Simulation summary

formula  space group  case  functional  result
tetragonal Fe2As  P4/nmm  (100) surface, 5.5 Å film  DFT-PBE  net spin moment 1.6 μB/atom
D023 ZrAl3  I4/mmm  (100) surface, 8.0 Å film  SevenNet-l3i5 (machine-learned potential)  E_surf 1.4 J m⁻²